Calculated properties

aluminum nitride, Be incorporated on the Al sublattice neighboring B incorporated on the Al sublattice, charge -1, atom: Be with 4 N at 1.79 to 1.98 Å, part of the defect / PBEsol ΔSCF on r²SCAN geometries (remark: such values missed their lab check, which had only other elements) / Be 1s core-level binding energy shift relative to substitutional Be on the Al site in charge state -1: 0.15 eV
gallium nitride, Sn incorporated on the Ga sublattice neighboring Be incorporated on the Ga sublattice, charge 0, atom: Be with 4 N at 1.79 to 1.86 Å, part of the defect / HSE06 ΔSCF on r²SCAN geometries (remark: such values missed their lab check, which had only other elements) / Be 1s core-level binding energy shift relative to substitutional Be on the Ga site in charge state -1: 0.46 eV
gallium arsenide, O incorporated on the As sublattice neighboring Be incorporated on the Ga sublattice, charge 0, atom: Be with 3 As at 2.21 Å, part of the defect / PBEsol ΔSCF on r²SCAN geometries (remark: such values missed their lab check, which had only other elements; one k-point can split like atoms by about 0.3 eV; less sure, as charge may have moved towards the hole) / Be 1s core-level binding energy shift relative to substitutional Be on the Ga site in charge state -1: 0.66 eV
diamond (carbon), substitutional Be impurity neighboring a substitutional Be impurity, charge -2, atom: Be with 3 C at 1.60 Å and 1 Be at 2.00 Å, part of the defect / HSE06 ΔSCF on r²SCAN geometries (remark: such values missed their lab check, which had only other elements; one k-point can split like atoms by about 0.3 eV) / Be 1s core-level binding energy shift relative to substitutional Be on the C site in charge state -2: 2.28 eV
CuAu-I ordered InGaAs2 (P-4m2), Be on Ga's site next to a vacancy of As, In and Ga in alternate (001) planes (the real alloy is mostly random), charge 0, atom: Be with 3 As at 2.21 to 2.23 Å, part of the defect / r²SCAN ΔSCF (remark: such values missed their lab check, which had only other elements; one k-point can split like atoms by about 0.3 eV) / Be 1s core-level binding energy shift relative to substitutional Be on the Ga site in charge state -1: 0.54 eV
zincblende boron arsenide, H interstitial neighboring Be incorporated on the B sublattice, charge 0, atom: Be with 1 H at 1.40 Å and 4 As at 2.10 to 2.44 Å, part of the defect / r²SCAN ΔSCF (remark: such values missed their lab check, which had only other elements; one k-point can split like atoms by about 0.3 eV) / Be 1s core-level binding energy shift relative to substitutional Be on the B site in charge state -1: 1.26 eV